crystal  symmetry  system  functional  remark  result
freestanding 6-cation-layer (100) slab cleaved from bulk C2/m β-Ga$_{2}$O$_{3}$  -  2×1 slab supercell, top and bottom each binding 1 H$_{2}$O per 35 Å² cell, (hkl) in the 12.2 × 3.0 × 5.8 Å setting  one-shot HSE06 on r2SCAN+rVV10 orbitals and geometries  not checked against measurements; sensitive to the arrangement of H  ionization energy shift with respect to the bare film (referenced to the bulk band edge, average of both faces) -0.78 eV
gas-phase ligand exchange Co(acac)2 + BH3 → CoH(acac) + BH2OC(CH3)(CHC(CH3)(O))  -  acac: acetylacetonate  r2SCAN-D4//ωB97X-D3(BJ)  not checked against measurements  transition-state enthalpy at 298 K (relative to the separated reactants, quartet path, step 2 of 2) 6.1 kJ/mol
uncovered Cu(111) compared with a SiOCH surrogate, methylated amorphous SiO$_{2}$ carrying 2.8 Si-bound CH$_{3}$ and 1.4 OH per nm²  -  initial uptake of RuO4 after the inhibitor CF3COOH (100 Pa; a layer with a one-molecule gap in each cell wherever it stays), under 10 Pa of precursor  transition-state theory on r2SCAN+rVV10 (no better than guessing on published processes)  this method missed its lab check on sticking probabilities; first steps on ideal surfaces, not a film's selectivity; one patch of a glass that a learned potential made; the slab may have a lower form; this approach missed its lab check on selectivity; uptake on Cu(111) is rough; uptake on SiOCH may be too low  log10 of the Cu(111)/SiOCH uptake rate ratio at 150 °C 13.2; log10 of the Cu(111)/SiOCH uptake rate ratio at 250 °C 11.5; log10 of the Cu(111)/SiOCH uptake rate ratio at 350 °C 10.2
amorphous InGaZnO4  -  O atom (bonded to 3 In; 3.34 Å from the defect) at interstitial H (charge +1; as a hydroxyl; nearest metals Ga at 2.5 Å, In at 2.7 Å, In at 2.8 Å, Ga at 3.1 Å and In at 3.1 Å)  HSE06 on r2SCAN geometries  such values missed their lab check; a learned potential made the glass  nuclear quadrupole coupling constant C_Q of ¹⁷O 5.17 MHz
deposition of solid Mo from gaseous Mo(C$_{6}$H$_{6}$)$_{2}$ and N$_{2}$H$_{4}$ by Mo(C$_{6}$H$_{6}$)$_{2}$ + 6 N$_{2}$H$_{4}$ → Mo + 12 HCN + 12 H$_{2}$, with all other species gaseous  -  -  CCSD(T) with measured sublimation enthalpies  -  ΔH(298 K) of reaction 6.83 eV
dissociation step Mo(NH$_{3}$)(CO)(ad) → Mo(CO)(ad) + NH$_{3}$(ad) on β-Mo$_{2}$N(001) with mixed Mo/N termination  -  -  rev-vdW-DF2  -  breaking Mo-N bond distance at the TS 3.16 angstrom; rigid-slab imaginary frequency at the first-order saddle point, given as a positive number 167 1/cm; Bader charge on the adsorbate in the transition state (net) -0.45 e; ZPE correction to the forward barrier -0.10 eV
bare Ru(0001) slab  -  N atom (in C8H24N4Ta; bonded to 2 C and Ta, and to Ru of the surface; one of 3 alike) of the adsorbed product of the step Ta(NMe2)5 → Ta(NMe2)4* + NMe2*, coverage = 0.99/nm2  r2SCAN+rVV10  the product may have lower forms  shortest N-C bond distance 1.46 angstrom; N-C bond length (max) 1.47 angstrom; interatomic distance between bonded N and Ta atoms 2.11 angstrom; interatomic distance of the N-Ru bond (adsorbate to substrate) 2.20 angstrom; height above the topmost non-hydrogen atom of the adsorbate-free surface 2.4 angstrom
monoclinic HZO  Pc  complex of a carbon dopant on an oxygen site and a hydrogen interstitial, polar orthorhombic phase, alternating Hf and Zr (001) planes, +1 charge state, 3-fold coordinated O site, C1 symmetry  RPBE at r2SCAN's lattice  the structure may be metastable in r2SCAN  d(H–C) at the defect 1.096 angstrom